Computed values

r2SCAN+U predicts that Na3CoPd3O8 (space group No. 12) has an electron effective mass at 4° from the a axis of 0.86 m₀, an electron effective mass along b of 1.4 m₀ and an electron m* at 4° relative to the a–b plane normal of 1.4 m₀.
r2SCAN+U gives Li4FeIrO6 (space group No. 5) an electron effective mass along the a axis of 2.1 m₀ and an electron effective mass along b of 4.6 m₀.
DFT-r2SCAN gives Ba2ScHO3 (space group No. 107) a conduction-band effective mass parallel to the ab plane of 0.71 m₀ and a me* along c of 0.73 m₀.
r2SCAN+U+rVV10 gives Na2MnCl5 (space group No. 63) an electron effective mass along b of 8.3 m₀, a me* along c of 10 m₀ and an electron effective mass along the a axis of 45 m₀.
r2SCAN+U+rVV10 gives Sr2VCl6 (space group No. 14) an electron effective mass along b of 4.7 m₀, an electron effective mass at 13° from [10−1] of 25 m₀ and an electron effective mass at 22° from [101] of 49 m₀.
DFT-r2SCAN predicts that K3AgF6 (space group No. 14) has an electron effective mass along b of 7.8 m₀, an electron effective mass along the a axis of 9.8 m₀ and an electron effective mass perpendicular to the ab plane of 43 m₀.
DFT-r2SCAN gives KYP2O7 (space group Cmcm) a me* along c of 0.51 m₀, an electron effective mass along b of 0.53 m₀ and an electron effective mass along the a axis of 0.53 m₀.
DFT-r2SCAN gives Ag2Si2O5 (space group No. 60) an electron effective mass along the a axis of 0.56 m₀, a me* along c of 0.64 m₀ and an electron effective mass along b of 0.75 m₀.
r2SCAN+U predicts that LiCoPdO4 (space group No. 74) has a me* along c of 0.76 m₀, an electron effective mass along the a axis of 0.87 m₀ and an electron effective mass along b of 0.88 m₀.
DFT-r2SCAN gives Zn2VN3 (space group No. 36) a me* along c of 0.69 m₀, an electron effective mass along the a axis of 0.91 m₀ and an electron effective mass along b of 1.1 m₀.
DFT-r2SCAN gives Gd6TcO12 (space group R-3) a conduction-band effective mass parallel to the ab plane of 7.3 m₀ and a me* along c of 4.5 m₀.
r2SCAN+U predicts that MgFeAl6Si2O12(BO3)2 (space group No. 26) has a me* along c of 0.93 m₀, an electron effective mass along the a axis of 1.1 m₀ and an electron effective mass along b of 1.1 m₀.